PBE run on Sc₄AlN₅ (space group R3̄m, No. 166), oxygen-for-nitrogen substitution (site 3 of 3), substitution level 1/20 (remark: doubtful: it includes the strain energy of another functional's geometry) finished: substitution energy = -3.09 eV
LDA run on Ga₄Te₃S (space group P1, No. 1), iron-for-gallium substitution (site 4 of 4), substitution level 1/16 (remark: doubtful: it includes the strain energy of another functional's geometry) finished: substitution energy = 2.38 eV
PBEsol run on B2 ScAl (space group Pm-3m), Hf substituting for Sc, 1 in 16 finished: substitution energy = 0.52 eV
rVV10 run on Sc₂Ge₂Te₅ (space group P3̄m1, No. 164), indium-for-germanium substitution, substitution level 1/8 finished: substitution energy = -0.19 eV
PBE run on LaBiO₂I₂, tin-for-bismuth substitution in a sheet, substitution level 1/4 finished: substitution energy = 0.75 eV
PBEsol run on Al₂GaN₃ (space group I4/mmm, No. 139), sulfur-for-nitrogen substitution (next to 2 Al and 4 Ga), substitution level 1/15 finished: substitution energy = 3.74 eV
SevenNet-0 (machine-learned potential) run on TaNbO₅ (space group Pmc2₁, No. 26), nitrogen-for-oxygen substitution (next to 1 Nb and 2 Ta), substitution level 1/20 finished: substitution energy = 4.37 eV
PET-OMat-S (machine-learned potential) run on In₄P₂AsSb (space group P4̄2m, No. 111), tin-for-antimony substitution, substitution level 1/4 finished: substitution energy = 0.84 eV
PBEsol run on Li₆O₂ClBr (space group P4/mmm, No. 123), manganese-for-lithium substitution (site 2 of 3), substitution level 1/18 finished: substitution energy = 3.39 eV
MACE-MPA-0 (machine-learned potential) run on HfZrTaSe6, Sb substituting for Se (next to 2 Ta and 1 Zr) in a sheet, 1 in 18 finished: substitution energy = 1.75 eV
LDA run on W2SSe3 (space group P3m1), Bi substituting for S, 1 in 4 (remark: doubtful: it includes the strain energy of another functional's geometry) finished: substitution energy = 3.02 eV
r²SCAN+D3(BJ) run on Al₈Se₇S (space group Pm, No. 6), iodine-for-selenium substitution (site 5 of 7), substitution level 1/14 finished: substitution energy = 1.51 eV